DFT results

[PBEsol on HSE06 geometries] zinc-blende InP (space group F-43m), P on In's site next to P on In's site, charge +1, spin 1/2, about C1 symmetry, nucleus: In with 4 P at 2.54 to 2.59 Å, 6.42 Å from the atom with the most spin (remark: this charge is never the stable one; the isotropic part lacks core polarization): isotropic hyperfine coupling constant a_iso for ¹¹⁵In = 200 MHz, ¹¹⁵In dipolar hyperfine coupling T (A∥ = A_iso + 2T) = 7.93 MHz
[HSE] bixbyite indium sesquioxide (space group Ia-3), substitutional C impurity at the O site, charge +3, spin 1/2, about C1 symmetry, nucleus: In with 5 O at 2.11 to 2.18 Å, 3.32 Å from the atom with the most spin (remark: this charge is never the stable one; the isotropic part lacks core polarization): isotropic hyperfine coupling constant a_iso for ¹¹⁵In = 925 MHz, ¹¹⁵In dipolar hyperfine coupling T (A∥ = A_iso + 2T) = 35.8 MHz